Computed values

Q: What does r2SCAN give for tetragonal Fe3Rh2 [P4/mmm]?
A: The free-carrier plasma frequency is 4.89 eV, the root mean square (RMS) electron velocity on the Fermi surface is 4.72 ×10⁵ m/s, the resistivity–mean free path product (ρλ) is 15.4 ×10⁻¹⁶ Ω m², the lowest plasma frequency ωp is 4.68 eV, the largest principal plasma frequency is 5.00 eV and the resistivity scaling figure of merit ρλ for the best axis is 13.6 ×10⁻¹⁶ Ω m².

Task: estimate the r2SCAN+rVV10 result for monoclinic SrLa3P4 [P2/c].
Answer: free-carrier plasma frequency 2.53 eV, root mean square (RMS) electron velocity on the Fermi surface 2.88 ×10⁵ m/s, resistivity–mean free path product (ρλ) 23.5 ×10⁻¹⁶ Ω m², lowest plasma frequency ωp 2.38 eV, largest principal plasma frequency 2.65 eV and resistivity scaling figure of merit ρλ for the best axis 22.0 ×10⁻¹⁶ Ω m²